| Formula | Symmetry | System | Functional | Remark | Result |
|---|---|---|---|---|---|
| ordered MoS$_{0.5}$Se$_{1.5}$ | P3m1, trigonal | +4.5% shear strain between [1-100] and [11-20] | GFN1-xTB (tight binding) | - | hole conductivity effective mass (directional harmonic mean) 1.267 m_e; energy difference ΔE with respect to the unstrained lattice 6.112 meV per atom; shearing stress 2.217 GPa |
| InGa$_2$Al$_2$P$_5$ | R3m, rhombohedral | on the lattice of InGa2Al2As5 | DFT (PBEsol) | - | hole conductivity effective mass (directional harmonic mean) 0.214 m_e |
| Hf3ZrO8 | P-4m2 | - | DFT (PBE) | doubtful | hole conductivity effective mass (directional harmonic mean) 1.239 m_e |
| scandium aluminate | Cm, monoclinic | -2.4% uniaxial strain along [100], other dimensions held | DFT (r2SCAN) | doubtful | hole conductivity effective mass (directional harmonic mean) 1.476 m_e |
| ordered Hf$_{0.25}$Ti$_{0.75}$O$_2$ | Cm, monoclinic | -3.6% biaxial strain in the (001) plane | WC | doubtful | hole conductivity effective mass (directional harmonic mean) 3.485 m_e |
| SrPbZrHfO$_6$ | I$\bar{4}$, tetragonal | - | DFT (PBE) | doubtful | hole conductivity effective mass (directional harmonic mean) 1.955 m_e |
| ordered In$_{1.5}$Al$_{0.5}$O$_3$ | R3, rhombohedral | -0.8% biaxial strain in the (0001) plane | DFT (PBE) | doubtful | hole conductivity effective mass (directional harmonic mean) 1.642 m_e |
| ordered Ge$_{0.375}$Si$_{0.625}$ | Amm2, orthorhombic | - | DFT (PBEsol) | - | hole conductivity effective mass (directional harmonic mean) 0.167 m_e |